Computed values

formula  system  functional  remark  distance from the attacked Si to the molecule's Cl [Å]
organosilicate glass (SiCOH) with one methyl group to each Si (modelled as Si22C22O33H66)  reaction Si-CH3 + HCl → Si-Cl + CH4 of one molecule with one Si-CH3 bond, at one 1.84 Å bond picked as typical, with the attacked Si bonded to 3 O and 1 C, and the leaving C to 3 H and 1 Si at angles of 109°, 112° and 112° to the bond, in the product  r2SCAN+rVV10  the glass is a bond-switching model  2.04
organosilicate glass (SiCOH) in porous form (methyl:Si = 2:3, cell formula Si₂₇C₁₈O₄₅H₅₄)  reaction Si-CH3 + HCl → Si-Cl + CH4 of one molecule with one Si-CH3 bond, product state for one representative 1.83 Å Si–C bond, attacked Si initially coordinated by 3 O and 1 C, leaving C by 3 H and 1 Si at 110°, 110° and 112° to that bond  r2SCAN+rVV10  the glass is a bond-switching model  2.03